| crystal | system | theory | remark | initial-state O 1s binding-energy shift (relative to its element's mean in the defect-free film) [eV] | initial-state O 1s binding-energy shift (relative to the same atom without the defect) [eV] |
|---|---|---|---|---|---|
| non-crystalline InGaZnO₄ | O atom (bonded to 2 In and 1 Zn; 3.74 Å from the defect) at an O vacancy (charge 0; the missing O was bonded to 1 In, 2 Ga and 1 Zn; nearest metals Ga at 1.5 Å, Ga at 1.7 Å, Zn at 2.2 Å, In at 2.4 Å and Ga at 3.5 Å) | DFT (r2SCAN) | not checked against measurements; a learned potential made the glass; with the core hole its sign may differ | -0.61 | 0.03 |
| amorphous In-Zn-O with In:Zn = 1:3 | O atom (bonded to 1 In and 3 Zn; to 1 In and 4 Zn without the defect; 3.70 Å from the defect) at an O vacancy (charge +2; the missing O was bonded to 2 In and 2 Zn; nearest metals In at 2.2 Å, Zn at 2.5 Å, Zn at 2.5 Å, In at 2.7 Å and In at 3.2 Å) | DFT (r2SCAN) | not checked against measurements; a learned potential made the glass; without the cell's charged background, about 0.2 eV higher per unit of positive charge; with the core hole its sign may differ | 0.01 | 0.15 |
| amorphous oxide with a metal composition of In:Ga:Zn = 2:1:1 | O atom (bonded to 3 In; 3.93 Å from the defect) at an O vacancy holding two H (charge +2; as one H on metal and a hydroxyl; the missing O was bonded to 4 In; nearest metals In at 2.0 Å, In at 2.3 Å, In at 2.4 Å, In at 2.7 Å and In at 3.6 Å) | DFT (r2SCAN) | not checked against measurements; a learned potential made the glass; without the cell's charged background, about 0.2 eV higher per unit of positive charge; with the core hole its sign may differ | -0.10 | 0.24 |
| amorphous oxide with a metal composition of In:Ga:Zn = 4:2:3 | O atom (bonded to 2 In and 1 Ga; 3.35 Å from the defect) at an O vacancy (charge +2; the missing O was bonded to 4 In; nearest metals In at 2.3 Å, In at 2.3 Å, In at 2.6 Å, In at 2.6 Å and In at 3.3 Å) | DFT (r2SCAN) | not checked against measurements; a learned potential made the glass; without the cell's charged background, about 0.2 eV higher per unit of positive charge; with the core hole its sign may differ | 0.30 | 0.26 |
| amorphous In-Ga-Zn oxide (In:Ga:Zn = 1:3:2) | O atom (bonded to 2 Ga and 1 Zn; 2.44 Å from the defect) at an O vacancy (charge +2; the missing O was bonded to 2 In, 1 Ga and 1 Zn; nearest metals In at 2.1 Å, Ga at 2.2 Å, Zn at 2.5 Å, Zn at 3.6 Å and In at 3.6 Å) | DFT (r2SCAN) | not checked against measurements; a learned potential made the glass; without the cell's charged background, about 0.2 eV higher per unit of positive charge; with the core hole its sign may differ | 0.23 | 0.51 |
| amorphous Ga-Zn-O with Ga:Zn = 5:1 | O atom (bonded to 3 Ga; 3.01 Å from the defect) at interstitial H (charge -1; as a hydroxyl; nearest metals Ga at 2.4 Å, Ga at 2.4 Å, Zn at 2.9 Å, Ga at 2.9 Å and Ga at 3.3 Å) | DFT (r2SCAN) | not checked against measurements; a learned potential made the glass; metals trap two of the electrons, and in HSE06 such forms are almost never as stable as charge +1; without the cell's charged background, about 0.2 eV higher per unit of positive charge; with the core hole its sign may differ | -0.06 | 0.16 |
| amorphous In-Ga-Zn oxide (In:Ga:Zn = 2:1:2) | O atom (bonded to 2 In, 1 Ga and 1 Zn; 3.16 Å from the defect) at an O vacancy holding one H (charge +1; as H on metal; the missing O was bonded to 3 In and 1 Ga; nearest metals Ga at 1.9 Å, In at 2.2 Å, In at 2.4 Å, In at 2.5 Å and Ga at 3.4 Å) | DFT (r2SCAN) | not checked against measurements; a learned potential made the glass; without the cell's charged background, about 0.2 eV higher per unit of positive charge; with the core hole its sign may differ | 0.45 | 0.08 |
| amorphous In-Ga-Zn oxide (In:Ga:Zn = 2:2:1) | O atom (bonded to 2 In and 1 Ga; 3.46 Å from the defect) at interstitial H (charge -1; as H on metal; nearest metals Ga at 1.6 Å, In at 1.9 Å, Ga at 2.7 Å, Zn at 3.1 Å and Ga at 3.2 Å) | DFT (r2SCAN) | not checked against measurements; a learned potential made the glass; usually not the lowest form at this charge; without the cell's charged background, about 0.2 eV higher per unit of positive charge; with the core hole its sign may differ | -0.74 | 0.05 |
| non-crystalline In₂O₃ | O atom (bonded to 4 In; 3.30 Å from the defect) at interstitial H (charge -1; as H on metal; nearest metals In at 1.9 Å, In at 1.9 Å, In at 2.6 Å, In at 2.6 Å and In at 3.8 Å) | DFT (r2SCAN) | not checked against measurements; a learned potential made the glass; usually not the lowest form at this charge; without the cell's charged background, about 0.2 eV higher per unit of positive charge; with the core hole its sign may differ | -0.23 | 0.01 |